- GaAlN2 [R3m, #160], (11-20) slab, 7.9 Å thick layer: WC ionization energy 5.7 eV
- InGaPAs [R3m, #160], (11-20) slab, 10.4 Å thick layer: PBEsol+D3(BJ) ionization energy 5.0 eV
- Ga2AsSb [P3m1, #156], (11-20) slab, 4.2 Å thick layer: PBE ionization energy 5.2 eV
- 2H-PbI2 [P-3m1, #164], two-dimensional structure, 1 ML: LDA ionization energy 6.6 eV
- Al2CS [R3m, #160], (11-20) slab, 3.4 Å thick layer: PBEsol ionization energy 4.9 eV
- B3N2As [Imm2, #44], (100) slab, 8.6 Å thick layer: BLYP ionization energy 5.5 eV
- Al3PAs2 [I-4m2, #119], (100) slab, 4.0 Å thick layer: PBE ionization energy 5.7 eV
- Al4P2AsSb [R3m, #160], (11-20) slab, 6.0 Å thick layer: r2SCAN+rVV10 ionization energy 5.4 eV
- W3S5Te [Cm, #8], two-dimensional structure, 2 layers thick: LDA (remark: doubtful) ionization energy 4.3 eV
- γ-GaSe [R3m], sheet, 2 layers: r2SCAN+rVV10 ionization energy 5.7 eV [observed: GaSe (phase not stated): ionisation energy 5.4 eV]
- rock-salt NaBr [Fm-3m], (001) surface, 11.9 Å film: PBEsol ionization energy 6.4 eV
- epsilon-InSe [P-6m2, #187], two-dimensional structure, 1 ML: PBE+D3(BJ) ionization energy 6.0 eV